First-principles data

According to DFT-HSE06, the (11-20) surface of Zn2ScSbO6 (R3) (ending in O over O and O, from the bulk band edges) has a valence band maximum below the vacuum level of 8.32 eV.